Calculated properties

According to MACE-MPA-0 (machine-learned potential), SrCa₂Cr₃Ni₃P₆ (F222, orthorhombic) has an enthalpy of formation of -0.77 eV/atom.

At the DFT (PBEsol) level, a potassium substitutional on niobium in A15 niobium-germanium (1 in every 24 substituted) shows an energy of substitution of 4.58 eV.

According to DFT-LDA, a niobium substitutional on tin in CoSn₂ (cobalt distannide) (I4/mcm, tetragonal) (1 in every 16 substituted) has a D(E) averaged from about 0.4 eV below to about 0.4 eV above EF of 0.615 states/eV per atom.

At the r2SCAN meta-GGA level, a cobalt substitutional on iron (site 3 of 6) in MnFe₆PtNi₈ (I4mm, tetragonal) (x_Co = 16.7%) shows a D(E) averaged from about 0.4 eV below to about 0.4 eV above EF of 0.628 states/eV per atom, a spin polarization P close to the Fermi level of -58.04 %, a total spin moment per cell of 26.39 Bohr magnetons and a largest atomic spin magnetic moment of 3.547 Bohr magnetons.

According to HSE06 hybrid DFT, a film with its surfaces parallel to the (110) planes of PdCu₄Zn₅ (≈8 Å thick, Zn → Al substitution at the outermost Zn sites) has a calculated E_gap of 0.00 eV.

At the r2SCAN meta-GGA level, a rhodium substitutional on nickel in ilmenite-type nickel titanate (1 in every 8 substituted) (remark: not the ground state) shows a cell length a of 5.036 angstrom, a lattice constant c of 13.77 angstrom and a change in average atomic volume of 0.770 %.

At the r2SCAN meta-GGA level, a neutral selenium vacancy defect (next to 3 Pb and 3 Sn) in Pb₃Sn₃S₄Se₂ (P3m1, trigonal) (36-atom supercell, elemental reference states) shows an E_f of 1.84 eV.

According to DFT (PBEsol), a tin substitutional on germanium (site 7 of 7) in ordered Ge₃.₅Si₂.₅C (R3m, rhombohedral) (1 in every 21 substituted) has a D(E) averaged from about 0.4 eV below to about 0.4 eV above EF of 0.129 states/eV per atom.

According to PET-MAD-S 1.6 (machine-learned potential), the (1 1 0) surface plane of zincblende zinc polonide (20.0 Å slab) has a specific surface energy of 0.32 J m-2.

At the HSE06 hybrid DFT level, a gallium substitutional on germanium in BaPd₃Ge (Imma, orthorhombic) (1 in every 6 substituted) shows a D(E) averaged from about 0.4 eV below to about 0.4 eV above EF of 0.325 states/eV per atom.

According to DFT (PBEsol), Hf₂IrRhCo₂Ga₂ (P-4m2, tetragonal) has a volume of 14.3 Å³ per atom.

According to r2SCAN meta-GGA, a neutral zinc vacancy defect (site 3 of 4) in CaMg₃Zn₈ (Cm, monoclinic) (simulation box of 36 atoms) has a D(E) averaged from about 0.4 eV below to about 0.4 eV above EF of 0.291 states/eV per atom.